{"formula": "N2H4 adsorbed on β-Si3N4(0001) with 6.0 OH and 6.0 NH per nm²", "case": "coverage 0.67 per nm², intact", "xc": "ωB97M-V//r2SCAN+rVV10", "remark": "not checked against measurements; the surface is metastable, as it has a lower form", "ΔE_ads (negative means binding) [eV]": -0.81}
{"formula": "TiCl4 adsorbed on GaN(0001), with NH2 on three in four of the top Ga atoms and NH3 on the rest", "case": "coverage 0.95 per nm², intact", "xc": "RPA+rSE@PBEsol//r2SCAN+rVV10", "remark": "not checked against measurements; the slab has an unscreened polarization field", "ΔE_ads (negative means binding) [eV]": -0.49}
{"formula": "pyridine adsorbed on hydroxylated monoclinic HfO2(-111), with 2.3 terminal OH, 2.3 bridging OH and 2.3 H2O per nm²", "case": "molecular adsorbate, areal density 0.76 nm⁻²", "xc": "ωB97M-V//r2SCAN+rVV10", "remark": "not checked against measurements", "ΔE_ads (negative means binding) [eV]": -1.28}
{"formula": "O₂ adsorbed on a bare RuO₂(110) slab", "case": "molecular adsorbate, areal density 0.85 nm⁻²", "xc": "rev-vdW-DF2", "remark": "the same calculation in r2SCAN+rVV10 missed its lab check", "ΔE_ads (negative means binding) [eV]": -1.48}
{"formula": "MeOH adsorbed on bare Si(100), with buckled dimers (p(2×2))", "case": "molecular adsorbate, areal density 0.85 nm⁻²", "xc": "RPA+rSE@PBEsol//r2SCAN+rVV10", "remark": "the same calculation in CCSD(T)-corrected RPA+rSE missed its lab check", "ΔE_ads (negative means binding) [eV]": -1.14}
{"formula": "NH3 adsorbed on α-cristobalite SiO2(101) with 4.9 single silanols per nm²", "case": "coverage 0.61 per nm², intact", "xc": "r2SCAN+rVV10", "remark": "this method missed its lab check", "ΔE_ads (negative means binding) [eV]": -0.72}
{"formula": "Ru(EtCp)2 adsorbed on bare Ru(0001)", "case": "molecular adsorbate, areal density 0.99 nm⁻²", "xc": "rev-vdW-DF2", "remark": "the same calculation in r2SCAN+rVV10 missed its lab check; at best metastable, as a reacted form is lower in r2SCAN+rVV10", "ΔE_ads (negative means binding) [eV]": -1.36}
{"formula": "HBr adsorbate on the clean (111) surface of rhodium", "case": "molecular adsorbate, areal density 1.01 nm⁻²", "xc": "rev-vdW-DF2", "remark": "the same calculation in r2SCAN+rVV10 missed its lab check; at best metastable, as a reacted form is lower in r2SCAN+rVV10", "ΔE_ads (negative means binding) [eV]": -0.46}